Computed values

Task: estimate the r²SCAN+rVV10 result for BiSb (space group R-3m, No. 166).
Answer: average Bader volume of Bi 34.5 Å^3 and average Bader volume of Sb 32.0 Å^3

Task: estimate the HSE06 result for B<sub>5</sub>Be<sub>6</sub>FrNa<sub>2</sub>O<sub>15</sub> (space group C2, No. 5).
Answer: computed bandgap 6.10 eV

Task: estimate the r2SCAN result for CaSc<sub>2</sub>Zn<sub>3</sub> (space group P4/mmm, No. 123).
Answer: magnitude of C<sub>Q</sub>(Sc) 6.07 MHz and highest NQR transition frequency for Sc 1.30 MHz

Task: estimate the r2SCAN result for B<sub>2</sub>GaNb<sub>4</sub>P (space group P-6m2, No. 187).
Answer: shortest Nb–B distance 2.25 Å, shortest Nb–P distance 2.55 Å and shortest Nb–Ga distance 2.82 Å

Q: What does r²SCAN+rVV10 shifted to the HSE06 gap give for Br<sub>2</sub>ClPZn<sub>3</sub> (space group Pm, No. 6)?
A: The direct optical absorption onset E<sub>onset</sub> at 1 μm⁻¹ is 3.33 eV, the computed E<sub>onset</sub> − E<sub>g</sub> is 0.50 eV, the direct optical absorption onset E<sub>onset</sub> at 10 μm⁻¹ is 4.32 eV, the direct contribution to the absorption coefficient at 589 nm is 0.00 per μm and the photovoltaic efficiency limit of a 0.5 μm film from direct optical transitions is 3.2 %.

Task: estimate the HSE06 result for F<sub>6</sub>HgK<sub>2</sub> (space group P-3m1, No. 164).
Answer: computed bandgap 2.38 eV

Q: What does r2SCAN give for La3Mg4Ga4 (space group Immm)?
A: The elastic stiffness constant C<sub>11</sub> is 113 GPa, the elastic stiffness constant C<sub>12</sub> is 42.8 GPa, the elastic stiffness constant C<sub>13</sub> is 25.5 GPa, the elastic stiffness constant C<sub>22</sub> is 86.3 GPa, the elastic stiffness constant C<sub>23</sub> is 23.8 GPa and the elastic stiffness constant C<sub>33</sub> is 122 GPa.

Task: estimate the r2SCAN result for Au<sub>2</sub>Gd (space group I4/mmm, No. 139).
Answer: interband ε<sub>2</sub> at 3 eV 11 and interband ε<sub>2</sub> at 5 eV 8.8

Q: What does r2SCAN give for Dy<sub>3</sub>GaS<sub>6</sub> (space group Cmc2<sub>1</sub>, No. 36)?
A: The elastic stiffness constant C<sub>11</sub> is 144 GPa, the elastic stiffness constant C<sub>12</sub> is 38.8 GPa, the elastic stiffness constant C<sub>13</sub> is 45.0 GPa, the elastic stiffness constant C<sub>22</sub> is 119 GPa, the elastic stiffness constant C<sub>23</sub> is 36.3 GPa and the elastic stiffness constant C<sub>33</sub> is 144 GPa.

Task: estimate the r2SCAN result for MgO<sub>12</sub>Te<sub>3</sub>W (space group P2, No. 3).
Answer: W 5d PDOS per atom integrated over occupied states 3.0, centroid of the occupied W 5d PDOS (E<sub>VBM</sub> = 0) -5.23 eV, Te 5s PDOS per atom integrated over occupied states 1.0, centroid of the occupied Te 5s PDOS (E<sub>VBM</sub> = 0) -9.85 eV, Te 5p PDOS per atom integrated over occupied states 1.4 and centroid of the occupied Te 5p PDOS (E<sub>VBM</sub> = 0) -6.16 eV

Task: estimate the r²SCAN with spin–orbit coupling result for CaZn3(CO3)4 (space group R32).
Answer: magnitude of the valence-band spin splitting 0.00 meV and spin-splitting energy ΔE (CB) 0.00 meV

Task: estimate the r2SCAN result for La2Mg5Ag3 (space group Cmc21).
Answer: average Bader volume of La 26.8 Å^3, average Bader volume of Mg 11.1 Å^3 and average Bader volume of Ag 43.3 Å^3

Task: estimate the r2SCAN result for MgScSn (space group P6<sub>3</sub>/mmc, No. 194).
Answer: interband ε<sub>2</sub> at 3 eV 18 and interband ε<sub>2</sub> at 5 eV 8.5

Q: What does r²SCAN+U+rVV10 give for FeClF6 (space group P21)?
A: The Fe 3d PDOS per atom integrated over occupied states is 5.5, the centroid of the occupied Fe 3d PDOS (E<sub>VBM</sub> = 0) is -5.20 eV, the Cl 3p PDOS per atom integrated over occupied states is 3.4, the centroid of the occupied Cl 3p PDOS (E<sub>VBM</sub> = 0) is -4.54 eV, the F 2p PDOS per atom integrated over occupied states is 5.5 and the centroid of the occupied F 2p PDOS (E<sub>VBM</sub> = 0) is -2.76 eV.

Task: estimate the r²SCAN+U shifted to the HSE06 gap result for UCs2SeBr5 (space group I4mm).
Answer: refractive index n (λ → ∞) 1.93, ion-clamped dielectric constant 3.71, real part of the complex refractive index at 589 nm 2.06, optical birefringence (λ → ∞) 0.170, birefringence at 589 nm 0.281 and direct optical absorption onset E<sub>onset</sub> at 1 μm⁻¹ 2.45 eV

Q: What does r²SCAN+U give for Cu<sub>2</sub>O<sub>8</sub>Ru<sub>3</sub> (space group C2/m, No. 12)?
A: The Cu 3d PDOS per atom integrated over occupied states is 9.3, the centroid of the occupied Cu 3d PDOS (E<sub>VBM</sub> = 0) is -3.92 eV, the Ru 4d PDOS per atom integrated over occupied states is 5.9, the centroid of the occupied Ru 4d PDOS (E<sub>VBM</sub> = 0) is -3.88 eV, the O 2p PDOS per atom integrated over occupied states is 4.9 and the centroid of the occupied O 2p PDOS (E<sub>VBM</sub> = 0) is -4.81 eV.

Q: What does r²SCAN+rVV10 give for Cl<sub>2</sub>CuI<sub>2</sub>Rb<sub>2</sub> (space group Cmce, No. 64)?
A: The hole effective mass along the b axis is 3.3 mₑ, the c-axis hole mass m<sub>h</sub>,c is 3.4 mₑ and the m<sub>h</sub>* (∥ a) is 7.4 mₑ.

Task: estimate the r²SCAN shifted to the HSE06 gap result for KPZn (space group P6<sub>3</sub>/mmc, No. 194).
Answer: ordinary-ray index of refraction at a wavelength of 589 nm 3.26 and real part of the refractive index for E ∥ c at 589 nm 2.30

Task: estimate the r²SCAN+rVV10 shifted to the HSE06 gap result for Ba<sub>2</sub>Se<sub>2</sub>SnTe<sub>2</sub> (space group P2<sub>1</sub>/m, No. 11).
Answer: refractive index n along [010] at λ = 589 nm 2.68, RI (589 nm, ⊥ bc plane) 2.84 and real part of the refractive index for E ∥ c at 589 nm 3.27

Q: What does r2SCAN give for MnFe6P4 (space group P-6m2)?
A: The real part of the dielectric constant at a wavelength of 633 nm is 0.13 and the ε<sub>2</sub> at 633 nm is 22.

Task: estimate the r²SCAN+rVV10 result for La3P2Te (space group Immm).
Answer: electric field gradient (EFG) V<sub>zz</sub> at phosphorus nuclei 1.32 ×10²¹ V/m², P-site field-gradient asymmetry parameter 0.33, electric field gradient (EFG) V<sub>zz</sub> at tellurium nuclei -4.89 ×10²¹ V/m² and Te-site field-gradient asymmetry parameter 0.09

Task: estimate the r2SCAN result for CaIn<sub>5</sub>Pd<sub>2</sub> (space group Immm, No. 71).
Answer: mean Bader effective charge Q<sub>B</sub> of Ca 1.45 e, mean Bader effective charge Q<sub>B</sub> of Pd -1.03 e and mean Bader effective charge Q<sub>B</sub> of In 0.12 e

Q: What does HSE06 give for Li<sub>2</sub>S<sub>4</sub>SrTi (space group I-42m, No. 121)?
A: The computed bandgap is 2.93 eV.

Q: What does r2SCAN give for As<sub>2</sub>O<sub>13</sub>V<sub>4</sub> (space group P1, No. 1)?
A: The ΔE<sub>f</sub> is -2.13 eV atom⁻¹.